amorphous SiO₂ surface with an OH density of 4.1 nm⁻², reaction Mo(MeCp)(CO)2(NO) → Mo(MeCp)(CO)(NO)* + CO (Mo(MeCp)(CO)2(NO) = dicarbonyl(methylcyclopentadienyl)(nitrosyl)molybdenum), slab cell with a surface area of 1.45 nm² by r²SCAN+rVV10 (remark: one patch of a glass that a learned potential made; the slab has a lower form) -> Mo–O separation at the saddle point for the bond that forms 2.40 Å, Mo–C separation at the saddle point for the bond that breaks 2.64 Å, lower limit on the imaginary-mode wavenumber at the TS 60 cm-1
wurtzite-type CoO(0001) surface with a bridging OH coverage of 5.7 nm⁻² (model of the native oxide of Co), reaction MoOF4 → MoOF3* + F*, slab cell with a surface area of 1.40 nm² by r²SCAN+rVV10 (remark: other bonds change too) -> Mo–O separation at the saddle point for the bond that forms 1.78 Å, F–Co separation at the saddle point for the bond that forms 2.02 Å, Mo–F separation at the saddle point for the bond that breaks 2.79 Å, lower limit on the imaginary-mode wavenumber at the TS 95 cm-1, ZPE correction to the transition-state energy, relative to the separated reactants 0.02 eV
amorphous Ta₂O₅ surface with an OH density of 4.7 nm⁻², reaction Mo(cht)(CO)3 → Mo(cht)(CO)2* + CO (Mo(cht)(CO)3 = tricarbonyl(cycloheptatriene)molybdenum), slab cell with a surface area of 1.27 nm² by r²SCAN+rVV10 (remark: one patch of a glass that a learned potential made; other bonds change too; the slab has a lower form) -> Mo–O separation at the saddle point for the bond that forms 2.42 Å, Mo–C separation at the saddle point for the bond that breaks 2.61 Å, lower limit on the imaginary-mode wavenumber at the TS 122 cm-1, ZPE correction to the transition-state energy, relative to the separated reactants 0.03 eV
Mo(110) at a terrace loading of 0.9 O/nm², etch step *MoO + *O → MoO2(g) (the Mo is an adatom, and takes O from the terrace), A = 1.12 nm² per surface cell by r²SCAN+rVV10 (remark: other bonds change too) -> interatomic Mo-O distance in the activated complex (bond made by the reaction) 2.71 Å, Mo–O distance at the saddle point, shorter of two bonds broken by the reaction 2.03 Å, Mo–O distance at the saddle point, longer of two bonds broken by the reaction 2.17 Å, lower bound on the imaginary-mode wavenumber of the transition state 116 cm-1
bare (0001) surface of α-Al₂O₃, reaction MoCl5 → MoCl4* + Cl* (dissociative adsorption), lateral cell area of 1.37 nm² by r²SCAN+rVV10 (remark: the saddle covers only part of the step) -> R(Mo-O) in the transition-state geometry, new bond 1.78 Å, R(Cl-Al) in the transition-state geometry, new bond 2.99 Å, R(Mo-Cl) in the transition-state geometry, bond broken 2.39 Å, lower bound on ν‡ (imaginary mode, absolute value) 57 cm-1
clean platinum (111) surface, reaction MoO2Cl2 → MoOCl2* + O* (dissociative adsorption), lateral cell area of 1.07 nm² by r²SCAN+rVV10 (remark: its electronic state is in doubt; other bonds change too) -> R(Mo-O) in the transition-state geometry, bond broken 2.51 Å, lower bound on ν‡ (imaginary mode, absolute value) 85 cm-1